monoclinic Mg2Sn2Zn in P2/c
functional: RPBE
remark: doubtful
average DOS within approximately ±0.2 eV of the Fermi level: 0.360 states/eV per atom

hexagonal Co6MoNb in P-6m2
functional: LAK
remark: doubtful
average DOS within approximately ±0.2 eV of the Fermi level: 0.666 states/eV per atom
spin polarization near the Fermi level: -14.40 %
maximum local spin moment: 1.070 μ_B

rhombohedral Ag2BaGa in R-3m, +1.5% (0001) biaxial strain
functional: PBE+D4
average DOS within approximately ±0.2 eV of the Fermi level: 0.591 states/eV per atom

Mo6RuNi in Pm-3, -3% uniaxial strain along [001]
functional: DFT (LDA)
average DOS within approximately ±0.2 eV of the Fermi level: 1.259 states/eV per atom

trigonal FeNi5 in P-3m1
functional: DFT-PBE
average DOS within approximately ±0.2 eV of the Fermi level: 1.377 states/eV per atom
spin polarization near the Fermi level: -74.49 %
maximum local spin moment: 2.548 μ_B

cubic AlBTi3 in Pm-3m, -3.6% uniaxial strain parallel to [110]
functional: MS2
average DOS within approximately ±0.2 eV of the Fermi level: 0.566 states/eV per atom

hexagonal La2Si3Y2 in P-6m2
functional: DFT-r2SCAN
average DOS within approximately ±0.2 eV of the Fermi level: 1.022 states/eV per atom

orthorhombic Ag2AuPtZn4 in Pmmm, lattice parameters set to PtAuCu2Zn4 values
functional: DFT-PBEsol
average DOS within approximately ±0.2 eV of the Fermi level: 0.284 states/eV per atom

hexagonal close-packed Mo
functional: DFT-r2SCAN
average DOS within approximately ±0.2 eV of the Fermi level: 1.158 states/eV per atom

trigonal AuSbSn2Te5 in P3m1
functional: DFT (LDA)
average DOS within approximately ±0.2 eV of the Fermi level: 0.555 states/eV per atom

monoclinic Co3Cu3V2 in C2/m
functional: RPBE
average DOS within approximately ±0.2 eV of the Fermi level: 0.642 states/eV per atom

PtPd3Ge2Si2 in Pm, at 4 GPa
functional: DFT (LDA)
average DOS within approximately ±0.2 eV of the Fermi level: 0.242 states/eV per atom

tetragonal CrHfN2 in P4/mmm
functional: DFT (LDA)
average DOS within approximately ±0.2 eV of the Fermi level: 0.369 states/eV per atom
Fermi velocity averaged over the Fermi surface: 5.546 10⁵ m/s
spin polarization near the Fermi level: 13.79 %
maximum local spin moment: 2.612 μ_B

LiAgSn in P63/mmc
functional: DFT-PBE
average DOS within approximately ±0.2 eV of the Fermi level: 0.297 states/eV per atom

tetragonal La2Pd3Pt3 in P-4m2, (100)-plane biaxial strain: +2%, cell clamped out of plane
functional: DFT (LDA)
remark: doubtful
average DOS within approximately ±0.2 eV of the Fermi level: 0.490 states/eV per atom

hexagonal BiSe4Ta in P-6m2, (0001)-plane biaxial strain: +1.5%, cell clamped out of plane
functional: PBE+D3(BJ)
average DOS within approximately ±0.2 eV of the Fermi level: 0.761 states/eV per atom
E_strained − E_unstrained: 4.217 meV/atom
mean in-plane stress (negative in compression): 1.950 GPa

B2 MgSc in Pm-3m, +1.6% uniaxial strain along [110], other dimensions held
functional: DFT-PBEsol
average DOS within approximately ±0.2 eV of the Fermi level: 1.239 states/eV per atom
Fermi velocity averaged over the Fermi surface: 3.163 10⁵ m/s
E_strained − E_unstrained: 1.725 meV/atom
σ_uniaxial (tensile > 0): 1.696 GPa

hexagonal S2Se2SnW in P-6m2
functional: PBE+D3(BJ)
average DOS within approximately ±0.2 eV of the Fermi level: 0.294 states/eV per atom

tetragonal HfV3 in P4/mmm
functional: DFT-PBE
average DOS within approximately ±0.2 eV of the Fermi level: 1.549 states/eV per atom
Fermi velocity averaged over the Fermi surface: 2.890 10⁵ m/s

tetragonal Cu2In5 in I4/mmm, 4 GPa
functional: PBE+D3(BJ)
average DOS within approximately ±0.2 eV of the Fermi level: 0.413 states/eV per atom

monoclinic GeNbSi3W in Cm, 2 GPa
functional: DFT-r2SCAN
average DOS within approximately ±0.2 eV of the Fermi level: 0.240 states/eV per atom

WTaGe2Si2 in P4mm
functional: LAK
average DOS within approximately ±0.2 eV of the Fermi level: 0.207 states/eV per atom

tetragonal InTh2 in I4/mcm
functional: BLYP
average DOS within approximately ±0.2 eV of the Fermi level: 1.081 states/eV per atom

YPt2PbP in P4/nmm
functional: DFT-PBE
average DOS within approximately ±0.2 eV of the Fermi level: 0.441 states/eV per atom